Calculations on a neutral Ag atom interacting with a neutral Ba atom in vacuum (lowest state found, referenced to the free atoms) with scalar-relativistic Hartree-Fock (remark: not checked against measurements) yield an interaction energy (0.8 Å apart) of 733.4 eV, an interaction energy (0.9 Å apart) of 464.1 eV, an interaction energy (1 Å apart) of 292.2 eV, an interaction energy (1.1 Å apart) of 185.2 eV, an interaction energy (1.2 Å apart) of 119.5 eV and an interaction energy (1.3 Å apart) of 78.59 eV.